First-principles data

near-interfacial C DB (three back bonds to Si) with added S in a stack of SiO2 on {0001}-oriented 4H-SiC, 0.9 Å into the 4H-SiC from interface 2, the C face, (000-1), of 4H-SiC against SiO2 / hybrid DFT (HSE06) (remark: one site in one model; a lower structure may be missing; its depth differs with its charge; this method missed its lab check) / trap energy ET − EV for the +1/0 transition, with EV of 4H-SiC 0.59 eV / trap energy ET − EV for the 0/-1 transition, with EV of 4H-SiC 2.11 eV
alpha-Al2O3 (space group No. 167), Zn–Si defect pair (Zn_Al–Si_Al), charge +1, spin 1/2, about C1 symmetry, nucleus: O with 4 Al at 1.85 to 1.99 Å, 5.92 Å from the atom with the most spin / hybrid DFT (HSE06) / isotropic part of the ¹⁷O hyperfine tensor -3.90 MHz / ¹⁷O anisotropic hfi parameter (A∥ − a)/2 -4.26 MHz / oxygen-17 quadrupole coupling constant (QCC) 2.32 MHz / asymmetry of the EFG tensor 0.39 / ∫(ρ↑ − ρ↓) dV over the atom's Voronoi cell 0.024 electrons / s-orbital spin population in the atom's PAW sphere 0.001 electrons
O2 adsorbed on Ru(0001) precovered with 1.3 hfac per nm², 1.59 nm² cell, hfac: hexafluoroacetylacetonate / rev-vdW-DF2 (remark: this method missed its lab check on clean surfaces; an adsorbed state may be short-lived; it may split as it lands) / adsorption energy E_ads (negative = bound) -2.22 eV
bromellite (BeO), N interstitial (N_i), charge -1, no free-carrier scattering, 1e20 defects/cm³, 300 K, relaxation-time approximation / r2SCAN + T-matrix and Boltzmann transport (remark: this method missed its lab check on dopants that give free carriers; the defect's scattering is probably a little low) / frequency up to which the spectral thermal conductivity integrates to 50% of κ_lat 8.8 THz / phonon MFP Λ at κ_cum/κL = 50% 39 nm
CH3CH2I(ads) → CH2CH2I(ads) + H(ads) on Ir(111) at a PF3 precoverage of 2.9 nm⁻², 1.03 nm² cell / harmonic transition-state theory on r2SCAN+rVV10//rev-vdW-DF2 (remark: the same calculation in rev-vdW-DF2 missed its lab check on clean surfaces' barriers; any barrier to entering the layer is left out) / log10 of the unblocked reaction probability per gas-surface encounter at 300 °C (no blocking by the layer) -0.2
monoclinic HfO2, substitutional Ag on the Hf site (Ag_Hf), charge 0, spin 1/2, about C1 symmetry, nucleus: Hf with 7 O at 2.04 to 2.25 Å, 3.48 Å from the atom with the most spin / DD-PBE0 on HSE06 geometries (remark: the isotropic part lacks core polarization) / isotropic hyperfine coupling constant of ¹⁷⁷Hf -5.54 MHz / ¹⁷⁷Hf anisotropic hyperfine parameter b (A∥ = a + 2b) 0.36 MHz
tetragonal (P42/nmc) HfO2 with Ca on 6.25% of the cation sites and compensating vacancies on 3.12% of the O sites, clamped to the polar phase's (111) plane at 0% biaxial strain, in its own lowest orientation, one quasi-random Hf30Ca2O62 cell / HSE06 on r2SCAN+rVV10 geometries (remark: not checked against measurements; the tetragonal cell is distorted, and is tetragonal only on average) / calculated band gap (counting any defect levels) 5.8 eV
YAG (Y3Al5O12), substitutional Br on the O site (Br_O), with the pure elements as reservoirs / hybrid DFT (HSE06) (remark: a lower state may be missing; not checked against measurements) / E_f(q = -1, EF = E_VBM) 14.36 eV
amorphous InGaZnO_x (In/Ga/Zn molar ratio 1/4/1), O atom (neighbours Ga at 1.81 Å (which has 5 O), Ga at 1.89 Å (5 O), Ga at 1.95 Å (5 O)), defect-free, quenched sample 8, 1 eV broadening, energy scale calibrated to ZnO's measured peak / r2SCAN with half a core hole (remark: not checked against measurements; a learned potential made the glass) / O K-edge σ_abs at peak 1 of 4 0.78 Mb / maximum cross-section σ_max of O K-edge absorption peak 2 of 4 1.00 Mb / maximum cross-section of the 3rd of 4 peaks in the O K-edge absorption spectrum 1.04 Mb / oxygen K-edge X-ray absorption cross section at peak 4 of 4 0.55 Mb
Ru solute at the fcc Cu Σ7 (321)[-111] STGB, substituting for Cu, 1.05 solute atoms per nm² / LDA + Landauer transport (remark: the same calculation in r2SCAN missed its lab check on pure metals' clean boundaries; what a magnetic solute adds depends strongly on the functional; the functionals differ on the solute's moment; may not be converged; its magnetic state is unsure) / change in specific resistance relative to the clean grain boundary 0.173 fΩ m² / areal resistance 0.324 fΩ m² / mean electron reflectivity 27.1 % / conductance per area from the Landauer formula 0.8359 ×10¹⁵ S/m²
rearranged form of bare β-Si3N4(0001), after adsorbing 4.0 H per nm², removal of one surface atom as NH3(g), 1.50 nm² cell / HSE06//r2SCAN+rVV10 (remark: not checked against measurements; an upper bound) / removal energy at the easiest site found, with any ligands taken from the surface 6.70 eV
amorphous Ga-Zn-O with Ga:Zn = 2:1, O atom (bonded to 3 Ga; 3.77 Å from the defect) at interstitial H (charge -1; as a hydroxyl; nearest metals Ga at 2.4 Å, Zn at 2.7 Å, Ga at 2.7 Å, Ga at 3.0 Å and Zn at 3.1 Å) / HSE06 on r2SCAN geometries (remark: such values missed their lab check; a learned potential made the glass; metals trap two of the electrons) / nuclear quadrupole coupling constant C_Q of ¹⁷O 3.85 MHz